We ran hybrid DFT (HSE06) on a Mn interstitial (Mn$_\text{i}$) in zinc telluride and found that its distance from the Mn atom to its nearest neighbour, Zn (charge +2) is 2.80 Å.